Q: What does PET-MAD-S 1.6 (machine-learned potential) give for HfVRe (Imma) (+1% uniaxial strain along [100])?
A: The volume is 16.6 Å^3/atom.